Calculated properties

Formula, Symmetry, Theory, Result
V6O13, C2/m, r2SCAN+U, bulk modulus 177 GPa
Zn2Si2AsP3, C2, DFT (r2SCAN), elastic shear modulus 57 GPa; elastic modulus (E) 140.8 GPa